Calculated properties

monoclinic MnZrF6·5H2O (No. 5) | r²SCAN+U+rVV10 | minimum O–H interatomic distance 0.97 angstrom | minimum H–F interatomic distance 1.58 angstrom | minimum Zr–F interatomic distance 2.02 angstrom | minimum Mn–O interatomic distance 2.11 angstrom
tetragonal AlPt2CeSi (No. 129) | DFT-r2SCAN | minimum Pt–Si interatomic distance 2.38 angstrom | minimum Pt–Al interatomic distance 2.55 angstrom | minimum Ce–Pt interatomic distance 3.22 angstrom
rhombohedral Pd3Sc4 (No. 166) | DFT-r2SCAN | E_form -0.7 eV/atom
trigonal ordered Zr0.75Ti0.25Sb0.5P0.5 (No. 156) | DFT-r2SCAN | electronic density of states N(EF) with SO coupling 0.28 per eV per atom
rhombohedral Eu2BN2Cl (No. 166) | DFT-r2SCAN | average Bader charge of Eu 1.54 e | average Bader charge of B 2.12 e | average Bader charge of N -2.17 e | average Bader charge of Cl -0.86 e
orthorhombic CuMg4Y (No. 65) | DFT-r2SCAN (remark: metallic, and in good metals electrons carry most of the heat) | electronic thermal conductivity LσT at 300 K (Wiedemann–Franz) 28 W/m-K | ratio of bulk to shear moduli (K/G) 1.98 | longitudinal wave speed cL 5.14 km/s | transverse sound velocity 2.83 km/s | average sound velocity 3.15 km/s | Debye temperature 334 K | minimum phonon thermal conductivity 0.76 W/m-K
orthorhombic CrGeAsO (No. 26) | DFT-r2SCAN | largest magnetic moment from the spin density integrated over an atomic sphere 3.47 Bohr magnetons | energy of the most stable non-altermagnetic spin configuration with respect to the most stable altermagnetic one -17 meV per magnetic atom
orthorhombic NiWO9P2 (No. 62) | r²SCAN+U | minimum P–O interatomic distance 1.50 angstrom | minimum W–O interatomic distance 1.77 angstrom | minimum Ni–O interatomic distance 1.97 angstrom
triclinic C14H15N5O (No. 2) | DFT-HSE06 | computed electronic band gap 2.2 eV
Mn7GaN2 (P4/mmm) | DFT-r2SCAN | stiffness matrix element C11 249 GPa | stiffness matrix element C12 40.9 GPa | stiffness matrix element C13 62.5 GPa | stiffness matrix element C33 258 GPa | stiffness matrix element C44 68.5 GPa | stiffness matrix element C66 67.1 GPa
tetragonal RuW4Ta5 (No. 123) | DFT-r2SCAN | atomic volume 17 A^3/atom
tetragonal SnNi2Nb2 (No. 136) | DFT-r2SCAN | volume magnetization μ0M 0.058 T | DOS spin polarization at EF -27 %
tetragonal BiAuMg4 (No. 123) | DFT-r2SCAN | lightness in the CIE L*a*b* color space 70 | CIELAB a* -2 | b* -8 | chroma in the CIE L*a*b* colour space 8
Ba2CrUS6 (C2/m) | DFT-HSE06 | computed minimum direct band gap 1.68 eV
monoclinic CrRbP2Se4S3 (No. 5) | r²SCAN+rVV10 shifted to the HSE06 gap | refractive index at 589 nm normal to the ab plane 2.53 | refractive index nb at 589 nm 2.65 | refractive index for 589 nm light polarised parallel to the a-axis 2.79
hexagonal SnPtLu (No. 189) | DFT-r2SCAN | worst-axis ρ0λ 47.1 ×10⁻¹⁶ Ω m²
triclinic C2H8Ag2ClN5O3S2 (No. 2) | r²SCAN+rVV10 | E_form -0.4 eV/atom
trigonal Zn2Au2AgBa (No. 164) | DFT-r2SCAN | optical reflectivity R at 450 nm 59 % | optical reflectivity R at 550 nm 65 % | optical reflectivity R at 633 nm 69 % | optical reflectivity R at 650 nm 69 %
Y2MgSe (R-3m) | r²SCAN+rVV10 | atomic volume 27 A^3/atom
Ta4Ir5In (Pmmm) | DFT-r2SCAN | mean imaginary part of the interband dielectric function from 800 to 2500 nm 27
rhombohedral Ag5Na3F8 (No. 166) | DFT-r2SCAN | E_form -1.8 eV/atom
tetragonal Rh2FeCr (No. 139) | DFT-r2SCAN | stiffness matrix element C11 305 GPa | stiffness matrix element C12 123 GPa | stiffness matrix element C13 177 GPa | stiffness matrix element C33 297 GPa | stiffness matrix element C44 162 GPa | stiffness matrix element C66 154 GPa
La2Pt4GaAs3 (P-4m2) | DFT-r2SCAN | lightness in the CIE L*a*b* color space 73 | CIELAB a* 1 | b* 2 | chroma in the CIE L*a*b* colour space 2
ScAg7 (Fm-3m) | DFT-r2SCAN | ħω_p (intraband, unscreened) 4.24 eV | energy of the lowest plasmon mode 3.88 eV | above-plasmon transparency window width 0.00 eV | −ε1/ε2 at 633 nm 0.58 | αs (opaque sample) 29 % | daylight transmission at 10 nm thickness 21 %